1. Ti6HfAl (space group P-6m2), +1% biaxial strain in the (0001) plane, other dimensions held: WC DOS near EF (about ±0.2 eV) 0.955 states/eV per atom
2. TaMo₂SiC₄ (space group #156): TM DOS near EF (about ±0.2 eV) 0.123 states/eV per atom
3. TiTaAlC (space group #187): HSE12s DOS near EF (about ±0.2 eV) 0.272 states/eV per atom
4. Nb₄CN₃ (space group #35): SCAN+rVV10 DOS near EF (about ±0.2 eV) 0.398 states/eV per atom
5. AgSb (space group #38): PBEsol+D3(BJ) DOS near EF (about ±0.2 eV) 0.491 states/eV per atom
6. AgCuGa2 (space group Pmm2): r2SCAN+rVV10 DOS near EF (about ±0.2 eV) 0.239 states/eV per atom, mean carrier speed at the Fermi energy 9.322 10⁵ m/s
7. BaPdP (space group P63/mmc), on the lattice of BaCuP: DFT-r2SCAN DOS near EF (about ±0.2 eV) 0.624 states/eV per atom, orientationally averaged unscreened plasma frequency 4.539 eV, ωp (basal plane) 5.477 eV, free-carrier plasma energy in the c direction 1.347 eV, direction-averaged resistivity scaling figure of merit (ρ0λ) 16.28 10⁻¹⁶ Ω m², basal-plane ρλ 11.55 10⁻¹⁶ Ω m²
8. Ta₃W₅ (space group #25): N12 DOS near EF (about ±0.2 eV) 0.799 states/eV per atom
9. MoCu₃ (space group #47): SG4 (remark: doubtful) DOS near EF (about ±0.2 eV) 0.629 states/eV per atom
10. HfTiWN3 (space group I4mm): r2SCAN+SOC (remark: doubtful) DOS near EF (about ±0.2 eV) 0.290 states/eV per atom
11. VC (space group Cmcm), on the lattice of VB: DFT-HSE06 DOS near EF (about ±0.2 eV) 0.517 states/eV per atom, mean carrier speed at the Fermi energy 5.310 10⁵ m/s
12. Y₂LuGaN (space group #123), on the lattice of Y2ScGaN: DFT-r2SCAN DOS near EF (about ±0.2 eV) 0.378 states/eV per atom, orientationally averaged unscreened plasma frequency 3.454 eV, ωp (basal plane) 3.538 eV, free-carrier plasma energy in the c direction 3.280 eV, direction-averaged resistivity scaling figure of merit (ρ0λ) 20.36 10⁻¹⁶ Ω m², basal-plane ρλ 19.41 10⁻¹⁶ Ω m²
13. SrMgPdGe₂ (space group #119), +3% shear strain between [100] and [001]: DFT-HSE06 DOS near EF (about ±0.2 eV) 0.271 states/eV per atom, E_strain 3.206 meV atom⁻¹, shear stress σs 1.597 GPa
14. MoRuAg (space group #107): HSE12s DOS near EF (about ±0.2 eV) 0.586 states/eV per atom, mean carrier speed at the Fermi energy 5.209 10⁵ m/s, Hill shear modulus 80.02 GPa, VRH-averaged elastic modulus E 206.2 GPa, elastic tensor component C11 295.4 GPa, elastic tensor component C12 98.23 GPa
15. ZrNbN₂ (space group #59): MN15-L DOS near EF (about ±0.2 eV) 0.392 states/eV per atom
16. SrCu₅ (space group #216), on the lattice of SrAu5: DFT-HSE06 DOS near EF (about ±0.2 eV) 0.407 states/eV per atom